Simulation summary

(110) orthorhombic InZnZr2 surface (Pmmm), 9.9 Å film | PBEsol | surface energy σ 1.6 J m-2
(101) tetragonal NiRu4Y5 surface (P4/mmm), 13.2 Å film | HSE06 | electron work function 3.1 eV
trigonal C4Hf3Si2W3 (P3m1) | HSE06 | bulk modulus B 237 GPa
(10-10) hexagonal Mg6Y2Zr surface (P6/mmm), 7.7 Å film | v2-sregTM | electronic density of states near the Fermi level (within about 0.2 eV) 1.240 states/eV per atom
triclinic O3VZn (P-1) | HSE06 | mean atomic volume 14 Å³/atom
(110) tetragonal La2O surface (P4/mmm), 12.8 Å film | HISS (remark: doubtful: it includes the strain energy of another functional's geometry) | surface energy σ 0.6 J m-2
orthorhombic CdCu2GeS2Se2 (Fmm2) | MACE-MPA-0 (machine-learned potential) | shear modulus (VRH average) 21.43 GPa | VRH-averaged elastic modulus E 57.34 GPa | ω_max(Γ) of the simulation cell 303.9 1/cm | ΔH_mix relative to Cu2CdGeSe4 (I-42m) and Cu2CdGeS4 (I-42m) 4.922 meV atom⁻¹ | νH 0.338 | longitudinal sound speed in the polycrystalline material 4.178 km/s
orthorhombic NiScTi (Pnma) | r2SCAN | calculated electronic band gap 0.0 eV
monoclinic O8Si3Zn2 (C2/m), Ga_Zn, 1 in 6 | r2SCAN+D3(BJ)-ATM | net spin magnetisation per cell 1 Bohr magnetons | largest atomic spin magnetic moment 0.154 Bohr magnetons
tetragonal CaSi4Sr (I-4m2), Na_Ca, 1 in 5 | OFR2 | electronic density of states near the Fermi level (within about 0.4 eV) 0.312 states/eV per atom
(10-10) trigonal BaMnP2Se8 surface (P-3), 10.5 Å film | HSE06 | magnetic moment per atom 0.2 μ_B/atom
Ta10Ge7 (P-31m), In substituting for Ge (6-fold site), 1 in 14 | r2SCAN+SOC | electronic density of states near the Fermi level (within about 0.4 eV) 0.444 states/eV per atom
(010) monoclinic AlInSe2 surface (Cc), 8.7 Å film | HSE06 | E_vac − E_VBM 5.7 eV
Ca3Au4Ge2 (C2/m), (110) surface, 8.2 Å film | PBEsol | electronic density of states near the Fermi level (within about 0.2 eV) 0.410 states/eV per atom
γ-O2Te, Ga_Te, 1 in 8 | r2SCAN | net spin magnetisation per cell 1 Bohr magnetons | largest atomic spin magnetic moment 0.161 Bohr magnetons
(001) monoclinic C3Cr2Hf2 surface (C2/m), 14.5 Å film | r2SCAN (remark: doubtful) | electron work function 4.0 eV
tetragonal Fe2MoTi3 (P4/mmm) | EAM (force field) | mean atomic volume 15 Å³/atom
SnGe2Si5 (Pm), C substituting for Ge (next to 3 Si and 1 Sn), 1 in 8 | r2SCAN+rVV10 | substitution energy E_sub 1.5 eV
hexagonal GeZr2 (P-62m) | PBEsol | ΔEf -0.8 eV per atom
tetragonal B2LaNRh2 (I4/mmm), neutral B_Rh, 30-atom cell, from the pure elements | r2SCAN+SOC (remark: doubtful: it includes the strain energy of another functional's geometry) | E_form 3.6 eV
auricupride (AuCu3), Mn_Au, 1 in 8 | HSE06 | electronic density of states near the Fermi level (within about 0.4 eV) 0.235 states/eV per atom | degree of spin polarisation around EF -0.44 % | net spin magnetisation per cell 4.364 Bohr magnetons | largest atomic spin magnetic moment 4.406 Bohr magnetons
tetragonal Li2MgO4Ti (I-4m2) | HSE06 | mean atomic volume 9 Å³/atom
rhombohedral MgO6V2Zr (R3), Ti_V (site 1 of 2), 1 in 8 | r2SCAN | net spin magnetisation per cell 15 Bohr magnetons | largest atomic spin magnetic moment 1.918 Bohr magnetons
orthorhombic Ge2O8SiTi (Pmmm) | AM05 (remark: doubtful: it includes the strain energy of another functional's geometry) | ΔH_mix relative to GeSiO4 (Pmmm) and GeTiO4 (Pmmm) 9.915 meV atom⁻¹
post-perovskite MgO3Si | HSE06 | ΔEf -2.7 eV per atom [lab value: MgO3Si (enstatite, Pbca): formation enthalpy -1548.9 kJ/mol (298 K)]
monoclinic AlN4Sc3 (P2/m), neutral V_N (site 5 of 6), 32-atom cell, from the pure elements | r2SCAN | E_form 4.6 eV
LaYPd5Ga2 (P4/mmm), Si substituting for Ga, 1 in 8 | r2SCAN | lattice parameter along the a axis 4.252 Å | c-axis length 9.176 Å | average nearest-neighbor distance at the 5-coordinate dopant site 2.398 Å | atomic volume change ΔΩ/Ω0 -0.454 %
rhombohedral GeSe (R-3m), nanosheet, 3 layers | LDA (remark: doubtful: the gap is so narrow that the bands may be inverted) | orientationally averaged effective hole mass (harmonic average) 0.258 m_0
ClLiO2, Br_Cl in a sheet, 1 in 8 | HSE06 | calculated max. energy gap near EF 4.869 eV | calculated energy of the lowest unoccupied state relative to the highest occupied state 4.869 eV
SrN (C2/m), (001) surface, 13.3 Å film | PBEsol | electronic density of states near the Fermi level (within about 0.2 eV) 0.624 states/eV per atom
vacancy-ordered double perovskite Rb2HfCl6 (Fm-3m), neutral H interstitial, 36-atom cell | HISS | calculated max. energy gap near EF 4.883 eV | net spin magnetisation per cell 1 Bohr magnetons | largest atomic spin magnetic moment 0.245 Bohr magnetons
(11-20) trigonal Au3Bi3In4 surface (P3m1), 6.7 Å film | PBEsol | electron work function 4.2 eV